Calculated properties

According to HSE06, Sc4C3 (space group I-43d) has a calculated band gap of 1.0 eV.

According to HSE06, SnSb2I2 (space group P-3m1) has a calculated band gap of 0.8 eV.

According to HSE06, Mg9S8Cl14 (space group P-1) has a calculated band gap of 3.3 eV.

At the GW (G0W0@r2SCAN) level, triclinic MgGa2TeSe3 (space group P1) (start: r²SCAN) shows a calculated band gap of 3.1 eV.

At the HSE06 level, trigonal MgBe2Te2Se (space group P3m1) shows a calculated band gap of 3.1 eV.

At the G0W0 with spin-orbit coupling level, monoclinic arsenic telluride (space group Cm) shows a calculated band gap of 0.6 eV. Experiment gives As2Te3 (monoclinic, C2/m) a band gap of 1.0 eV (0 K).

According to HSEsol, orthorhombic AgSc23Te12S24 (space group Pmm2) has a calculated band gap of 0.0 eV.

According to HSE06, Zn47Cr15Sn2N64 (space group Cm) has a calculated band gap of 2.0 eV.